Calculated properties

1. Sn₇Cu₂Ba₃ (space group Cmmm, orthorhombic): DFT (r2SCAN) Ba-5d N(E_F) per eV per Ba atom 0.40, Cu-3d N(E_F) per eV per Cu atom 0.10, Sn-5s N(E_F) per eV per Sn atom 0.054, Sn-5p N(E_F) per eV per Sn atom 0.40
2. MoVLiF₆ (space group P-31c, trigonal): r2SCAN+U d_NN(Li–F) 2.01 angstrom, d_NN(V–F) 2.07 angstrom, d_NN(Mo–F) 2.08 angstrom
3. BaZnV2O7 (space group P21/c): DFT (r2SCAN) volume per atom 14.2 Å³ per atom
4. EuHI (space group P4/nmm, tetragonal): r2SCAN+rVV10 shear modulus G 16.4 GPa, modulus of elasticity in tension 39.9 GPa, Poisson ratio 0.21, ρ 6.30 g cm⁻³, bulk modulus of elasticity 17.2 GPa, universal anisotropy 4.2